First-principles data

CdMg4S3Se2 in R3m / r2SCAN+D4 / formation energy: -1.4 eV/atom
BiSbI6, 2D sheet / PBEsol / formation energy: -0.6 eV/atom
Al4C2Ge in R3m / rev-vdW-DF2 / formation energy: 0.1 eV/atom
Fe2NCl in P3m1 / PET-OMat-S (machine-learned potential) / formation energy: -0.2 eV/atom
TiTaCSi in R3m / PET-OMAD-S (machine-learned potential) / formation energy: -0.7 eV/atom
LiYInP2 in Pmmm / PBEsol+SOC (remark: doubtful: it includes the strain energy of another functional's geometry) / formation energy: -0.7 eV/atom
FeRhNi2 in Fm-3m / LDA (remark: doubtful: a missing or small moment may come from starting with too little spin, or none) / formation energy: 0.2 eV/atom
PdPtGaAl in P4mm / SevenNet-l3i5 (machine-learned potential) (remark: doubtful: it relaxed to a cell whose proportions differ from the given one's by over 8%) / formation energy: -0.8 eV/atom
NbMoN2 in R-3m / SevenNet-0 (machine-learned potential) (remark: doubtful: it relaxed to a cell whose proportions differ from the given one's by over 8%) / formation energy: -0.5 eV/atom
PtAgRh3 in R3m / PET-OMAD-S (machine-learned potential) / formation energy: 0.1 eV/atom
Hg3S2Se in P-3m1 / PBE (remark: doubtful) / formation energy: 0.0 eV/atom
HFeS2 in Cmcm / LDA (remark: doubtful) / formation energy: -0.5 eV/atom
ZrNb2MoN4 in P3m1 / PBEsol / formation energy: -1.1 eV/atom
HfWN in P31m / LDA / formation energy: -1.1 eV/atom
rock-salt YN in Fm-3m / PBE / formation energy: -1.7 eV/atom [measured: formation enthalpy = -301 kJ/mol (298 K)]
MoC2 in P6222 / PET-OMAD-S (machine-learned potential) / formation energy: 1.1 eV/atom